demicheleite-(I) (bismuth thioiodide), point defect I_Bi^{0}, 24-atom cell, from the pure elements; r2SCAN+D3(BJ); formation energy E_f 2.87 eV
nickel disilicide in I4/mcm, tetragonal, point defect C_i^{0}, under +0.8% of biaxial strain in the (001) plane, 24-atom cell, Si-rich; PET-OMat-S (machine-learned potential); formation energy E_f 2.21 eV
Cd1 Pb1 S1 Se1 in R3m, rhombohedral, point defect S_Pb^{0}, 28-atom cell, from the pure elements; GGA-PBE (remark: doubtful: it includes the strain energy of another functional's geometry); formation energy E_f 2.09 eV
Ga3 In5 N8 in P-4, tetragonal, point defect Va_In^{0} (site 4 of 4), 32-atom cell, from the pure elements; SevenNet-l3i5 (machine-learned potential); formation energy E_f 5.94 eV
Al5 Ta1 Ti2 in P4/mmm, tetragonal, point defect Va_Ta^{0}, 32-atom cell, from the pure elements; GGA-PBE (remark: doubtful: it includes the strain energy of another functional's geometry); formation energy E_f 1.39 eV
Sn2S3Se in Imm2, neutral Sn vacancy (next to 5 S and 1 Se), 24-atom cell, from the pure elements; r2SCAN+D3(BJ) (remark: doubtful: it includes the strain energy of another functional's geometry); formation energy E_f 3.67 eV
B1 Ga1 P2 in R3m, rhombohedral, point defect Va_B^{0}, under +1.6% of biaxial strain in the (0001) plane ({111} on the underlying cubic axes), 28-atom cell, from the pure elements; GGA-PBE; formation energy E_f 1.79 eV
Al2 As1 P1 in P-4m2, tetragonal, point defect As_Al^{0}, 32-atom cell, from the pure elements; r²SCAN (remark: doubtful: it includes the strain energy of another functional's geometry); formation energy E_f 2.80 eV
Cr2Se3 in R-3, neutral Cr vacancy (site 3 of 3), 30-atom cell, Se-rich; LDA (remark: doubtful: it includes the strain energy of another functional's geometry); formation energy E_f 0.62 eV
In1 N6 Sc3 Y2 in Cm, monoclinic, point defect Va_Y^{0} (site 1 of 2), 24-atom cell, from the pure elements; GGA-PBE; formation energy E_f 8.37 eV
C2 Si1 Sn1 in P6_3mc, hexagonal, point defect Si_Sn^{0}, 32-atom cell, from the pure elements; PET-OMat-S (machine-learned potential); formation energy E_f -2.16 eV
aluminium monoxycarbide in P-6m2, hexagonal, point defect Va_C^{0}, 32-atom cell, from the pure elements; WC (remark: doubtful: it includes the strain energy of another functional's geometry); formation energy E_f 4.29 eV